r²SCAN run on TiOsP (titanium osmium phosphide) (P-62m) finished: EFG Vzz (Ti) = -2.45 ×10²¹ V/m², titanium electric field gradient (EFG) asymmetry parameter = 0.61, magnitude of e²qQ/h at the Ti site = 14.7 MHz, highest Ti NQR frequency = 3.02 MHz
r²SCAN run on BaSrTi2O6 (barium strontium titanium oxide) (I4mm) finished: EFG Vzz (Ba) = -0.33 ×10²¹ V/m², barium electric field gradient (EFG) asymmetry parameter = 0.00, magnitude of e²qQ/h at the Ba site = 1.89 MHz, highest Ba NQR frequency = 0.947 MHz, EFG Vzz (Sr) = -0.089 ×10²¹ V/m², strontium electric field gradient (EFG) asymmetry parameter = 0.00